Calculations on FeOTe in Cmmm with DFT-r2SCAN yield an average volume per atom of 17.0 Å^3/atom.
With r²SCAN+rVV10 shifted to the HSE06 gap, we obtain for TlCd3Cl7 in C2/m a real part of the refractive index at 589 nm with the electric field 25° off the a axis of 1.97, an index of refraction at 589 nm for light polarized 12° from the c-axis of 2.02 and a nb(589 nm) of 2.03.
Calculations on RuBr3F in P2/c with r²SCAN+rVV10 yield an EFG Vzz (Ru) of -14.1 ×10²¹ V/m², a ηQ(Ru) of 0.02, a magnitude of the Ru quadrupole coupling constant of 157 MHz, a max. NQR freq. (Ru) of 47.1 MHz, an EFG Vzz (F) of -12.2 ×10²¹ V/m² and a ηQ(F) of 0.87.
With DFT-r2SCAN, we obtain for K2InPu3O12 in C2 an effective valence band density of states (300 K) of 5.5e+20 per cm³, a VB1–VB2 splitting in the spin channel of the VBM of 0.02 eV and a depth of the opposite-spin valence-band top below the VBM of 0.74 eV.
With r²SCAN+rVV10, we obtain for C14H18N2O4 in P-1 a 2p orbital population per C atom (occupied states) of 2.7, an occupied C 2p band center relative to the valence band maximum of -4.92 eV, a 1s orbital population per H atom (occupied states) of 0.7, an occupied H 1s band center relative to the valence band maximum of -5.58 eV, a 2p orbital population per O atom (occupied states) of 4.7 and an occupied O 2p band center relative to the valence band maximum of -2.41 eV.
Calculations on Ca6RhSb2 in P-62m with r²SCAN+rVV10 yield an avg. Bader vol. (Ca) of 16.5 Å3, an avg. Bader vol. (Rh) of 55.7 Å3 and an avg. Bader vol. (Sb) of 53.3 Å3.
With r²SCAN+rVV10, we obtain for Cs6Au2H3Cl in C2/m a closest Au–Au contact distance of 2.93 angstrom, a nearest-neighbour bond length d(Cs–H) of 2.96 angstrom and a nearest-neighbour bond length d(Cs–Cl) of 3.41 angstrom.
Calculations on K3Pt2S4 in Cmcm with r²SCAN+rVV10 yield a heat of formation of -0.96 eV atom⁻¹.
With DFT-r2SCAN, we obtain for NaYbSiO4 in Pnma an average volume per atom of 12.7 Å^3/atom.
With r²SCAN+rVV10, we obtain for Ca2AcPaSb4 in P2/m an n-type DOS effective mass of 0.86 mₑ, an effective conduction band density of states (300 K) of 2e+19 per cm³, an energy separation between the two lowest conduction bands of 0.01 eV, an effective hole mass of 0.46 mₑ, a hole density-of-states effective mass of 0.71 mₑ and an effective valence band density of states (300 K) of 1.5e+19 per cm³.
Calculations on Ag2Ga2Se3S in C2 with r²SCAN shifted to the HSE06 gap yield a refractive index at 589 nm nearly normal to the bc plane of 2.82, an index of refraction at 589 nm for light polarized 6° from the c-axis of 2.95 and a nb(589 nm) of 2.98.
With r²SCAN+rVV10, we obtain for C5H3Br2N in Pnma an EFG Vzz (N) of -9.24 ×10²¹ V/m², a ηQ(N) of 0.13, a magnitude of the N quadrupole coupling constant of 4.57 MHz and a max. NQR freq. (N) of 3.57 MHz.
With DFT-r2SCAN, we obtain for MgZrAl2 in P4/mmm a reflectivity (450 nm) of 49 %, a reflectivity (550 nm) of 55 %, a reflectivity (633 nm) of 54 % and a reflectivity (650 nm) of 53 %.
Calculations on TlY2CuSe4 in Cmcm with r²SCAN+rVV10 yield a nearest-neighbour bond length d(Cu–Se) of 2.44 angstrom, a nearest-neighbour bond length d(Y–Se) of 2.82 angstrom and a nearest-neighbour bond length d(Tl–Se) of 3.19 angstrom.
Calculations on bromine (Br) in Cmce with r²SCAN+rVV10 yield an n-type DOS effective mass of 6.6 mₑ, an effective conduction band density of states (300 K) of 4.3e+20 per cm³, an energy separation between the two lowest conduction bands of 0.45 eV, an effective hole mass of 1.6 mₑ, a hole density-of-states effective mass of 2.8 mₑ and an effective valence band density of states (300 K) of 1.2e+20 per cm³.
Calculations on Nb2Co2GaSb in I-42d with r²SCAN shifted to the HSE06 gap yield an ordinary refractive index at 589 nm of 6.47 and a refractive index n in the crystallographic c direction at λ = 589 nm of 6.39.